Simulation summary

BaPdSeO6 in #149 was studied in r2SCAN, where its bulk modulus B_0 equals 108 GPa.